Computed values

Formula, Case, Method, Remark, Isotropic ¹⁴N hyperfine coupling a [MHz], Axial ¹⁴N hyperfine coupling b (A∥ = a + 2b) [MHz], Quadrupole coupling eQVzz/h of ¹⁴N [MHz], Net spin on the atom (in its Voronoi cell) [electrons]
AlN (aluminum nitride), "H_i-Zr_Al associate, charge +1, spin 1/2, about Cs symmetry, nucleus: N with 4 Al at 1.90 to 1.92 Å and 1 H at 2.04 Å, 2.04 Å from the atom with the most spin, mean of 2 alike", DD-PBE0 on HSE06 geometries, this charge is never the stable one, 13.3, 4.54, 0.39, 0.083